Computed values

- Bi2Se2IBr [Pm]: r2SCAN+D3(BJ) (remark: without LO-TO splitting) highest phonon wavenumber at q = 0 (without LO–TO splitting) 180 cm⁻¹
- Ru2Ir [P-6m2]: rSCAN density of states within about 0.2 eV of the Fermi energy 0.793 states/eV per atom
- Zr2Zn2GaGe [P-6m2]: PET-OMAD-S (machine-learned potential) lowest zone-center optical phonon frequency (negative if imaginary) 76.07 cm⁻¹
- Li2InGaSe4 [I-4]: optB88-vdW average volume per atom 25 Å^3/atom
- Ag6P2O6SeS [R3]: MN12-SX calculated electronic band gap 2.0 eV
- Hf3VC4 [Pm-3m]: HSE03 average volume per atom 12 Å^3/atom
- BiGaSeO6 [P312]: HSE06 hybrid DFT calculated lowest direct band-gap energy E_dir 3.033 eV
- AlZrZnSn [Pmmm]: r2SCAN meta-GGA average volume per atom 19 Å^3/atom
- NaPtO6I [P312]: DD-RSH-CAM calculated lowest direct band-gap energy E_dir 5.641 eV
- palladium diarsenide [C2/c]: PET-OMAD-S (machine-learned potential) bulk modulus B 80 GPa
- MnRuAl [P4/nmm]: PET-OMat-S (machine-learned potential) lowest zone-center optical phonon frequency (negative if imaginary) 134.7 cm⁻¹
- NdNiSi3 [I4mm]: PBEsol+U net spin moment 0.6 μB per atom
- Ba2Au2Ag2SnGe3 [C2]: r2SCAN meta-GGA (remark: doubtful: the cell and its end members may not have kept one structure) enthalpy of mixing ΔH_mix from the I-4m2 end members BaAuAgGe2 and BaAuAgSn2 -3.642 meV/atom
- CaLaRu2Sn2 [P4mm], biaxial ε∥ = +4.5%, (001) plane: HSE12s density of states within about 0.2 eV of the Fermi energy 0.433 states/eV per atom, energy difference ΔE with respect to the unstrained lattice 56.00 meV/atom, mean in-plane stress (negative in compression) 7.747 GPa
- AgCuIn [I4mm], biaxial ε∥ = -4.5%, (100) plane: r2SCAN meta-GGA average volume per atom 17 Å^3/atom
- SrMgGa4 [P-6m2]: HSE06 hybrid DFT bulk modulus B 46 GPa
- V2Al3 [C2/m], +1% uniaxial strain along [001]: HSE06 hybrid DFT (remark: without LO-TO splitting) highest phonon wavenumber at q = 0 (without LO–TO splitting) 375 cm⁻¹
- Sc2GaP [Cmcm]: MACE-MPA-0 (machine-learned potential) average volume per atom 20 Å^3/atom
- AlGa3NAs3 [Pm]: HSE06 hybrid DFT average volume per atom 19 Å^3/atom
- Sn2Cd3SeTe4 [R-3m], using the Sn2Ge3SeTe4 cell parameters: rVV10 (remark: doubtful) density of states within about 0.2 eV of the Fermi energy 0.261 states/eV per atom
- CuAgB2S2Se2 [C2], biaxial ε∥ = -0.8%, (010) plane: DFT (PBEsol) average volume per atom 16 Å^3/atom
- La3In2Ga [P-3m1], -1.5% uniaxial deformation along [11-20]: r2SCAN meta-GGA (remark: without LO-TO splitting) highest phonon wavenumber at q = 0 (without LO–TO splitting) 142 cm⁻¹
- Y3PdIn2 [P-3m1]: r2SCAN meta-GGA (remark: without LO-TO splitting) highest phonon wavenumber at q = 0 (without LO–TO splitting) 176 cm⁻¹
- Mo4IrPt3 [Amm2]: DFT (PBEsol) Debye temperature from elastic constants 445.3 K